Simulation summary

We ran vdW-DF on the (010) facet of Pd-Ga compound Pd₇Ga₃ [C2/m] (6.2 Å film) and found that its electronic density of states near the Fermi level (within about 0.2 eV) is 0.366 states/eV per atom.
We ran GGA-PBEsol on TaWN2 [P3m1] and found that its electronic density of states near the Fermi level (within about 0.2 eV) is 0.759 states/eV per atom and its average electron speed at the Fermi level is 2.722 10⁵ m/s.
When the Sr-Hg compound Sr₃Hg₂ [P4/mbm] is calculated with r²SCAN+SOC (remark: doubtful), the electronic density of states near the Fermi level (within about 0.2 eV) is 0.842 states/eV per atom.
We ran WC on the (110) facet of Pt-In-Ga compound PtInGa [F4̄3m] (6.6 Å film) (remark: doubtful) and found that its electronic density of states near the Fermi level (within about 0.2 eV) is 0.628 states/eV per atom.
We ran RPBE on the Cu-Al compound Cu₄Al₃ [R3̄m] and found that its electronic density of states near the Fermi level (within about 0.2 eV) is 0.305 states/eV per atom.
We ran rev-vdW-DF2 on the (11-20) surface of TaWMo [P3m1] (11.3 Å film) and found that its electronic density of states near the Fermi level (within about 0.2 eV) is 0.665 states/eV per atom.
We ran LDA on the (110) facet of FeCoB (iron cobalt boride) [Fmmm] (7.1 Å film) and found that its electronic density of states near the Fermi level (within about 0.2 eV) is 0.811 states/eV per atom, its spin polarization near EF is -34.01 % and its maximum local spin moment is 2.792 μB.
We ran r²SCAN on the (100) facet of Hf₂GaSi (hafnium gallium silicide) [Pmn2₁] (7.4 Å film) and found that its electronic density of states near the Fermi level (within about 0.2 eV) is 0.537 states/eV per atom.
We ran LDA on an α′-CoFe(110) slab (4.0 Å film) and found that its electronic density of states near the Fermi level (within about 0.2 eV) is 0.794 states/eV per atom, its spin polarization near EF is -51.33 % and its maximum local spin moment is 2.782 μB.
We ran GGA-PBE on a Ti₄CN₃(110) slab [P4/mmm] (10.7 Å film) and found that its electronic density of states near the Fermi level (within about 0.2 eV) is 0.455 states/eV per atom.
We ran r²SCAN on an ε-FeSi-type NiSi(001) slab (9.0 Å film) and found that its electronic density of states near the Fermi level (within about 0.2 eV) is 0.277 states/eV per atom.
We ran GGA-PBE on the (101) facet of LaFe₂P₂ (lanthanum iron phosphide) [I4/mmm] (3.6 Å film) (remark: doubtful) and found that its electronic density of states near the Fermi level (within about 0.2 eV) is 1.758 states/eV per atom.
When the (010) surface of CoAg2Cu [C2/m] (5.4 Å film) is calculated with GGA-PBEsol, the electronic density of states near the Fermi level (within about 0.2 eV) is 0.958 states/eV per atom, the spin polarization near EF is -60.14 % and the maximum local spin moment is 1.770 μB.
When the (110) facet of Ti-Au-Cu compound Ti₂AuCu [P4mm] (6.8 Å film) is calculated with r²SCAN, the electronic density of states near the Fermi level (within about 0.2 eV) is 0.928 states/eV per atom.
When HfZr2NbN4 [P-6m2] is calculated with GGA-PBE, the electronic density of states near the Fermi level (within about 0.2 eV) is 0.356 states/eV per atom.
We ran r²SCAN on the Ni-Ag compound NiAg₃ [Pm3̄m] (remark: doubtful) and found that its electronic density of states near the Fermi level (within about 0.2 eV) is 0.518 states/eV per atom.
We ran LDA on the Rh-Ru compound RhRu₂ [P3̄m1] and found that its electronic density of states near the Fermi level (within about 0.2 eV) is 0.986 states/eV per atom and its average electron speed at the Fermi level is 5.507 10⁵ m/s.
We ran GGA-PBE on the (001) facet of Nb-W compound NbW₂ [I4/mmm] (9.7 Å film) and found that its electronic density of states near the Fermi level (within about 0.2 eV) is 1.605 states/eV per atom.
We ran WC on a film with its surfaces parallel to the (010) planes of TiSi (titanium silicide) (about 10 Å thick) and found that its electronic density of states near the Fermi level (within about 0.2 eV) is 0.692 states/eV per atom.
We ran LDA on the (010) surface of Ga [Cmce] (3.8 Å film) (remark: doubtful) and found that its electronic density of states near the Fermi level (within about 0.2 eV) is 0.390 states/eV per atom.
When a (010) film of InSn (about 10 Å thick ({110} on the underlying cubic axes), with Al for the outermost In) is calculated with GGA-PBEsol (remark: doubtful), the electronic density of states near the Fermi level (within about 0.2 eV) is 0.457 states/eV per atom.
When the (001) surface of Co [Fm-3m] (5.2 Å film) is calculated with PW91, the electronic density of states near the Fermi level (within about 0.2 eV) is 1.452 states/eV per atom, the spin polarization near EF is -79.06 % and the maximum local spin moment is 1.852 μB.
We ran GGA-PBEsol on a β-NiAl(110) slab (18.4 Å film) and found that its electronic density of states near the Fermi level (within about 0.2 eV) is 0.466 states/eV per atom.
When the (112̄0) facet of millerite (NiS) [R3m] (4.7 Å film) is calculated with GGA-PBE, the electronic density of states near the Fermi level (within about 0.2 eV) is 0.786 states/eV per atom.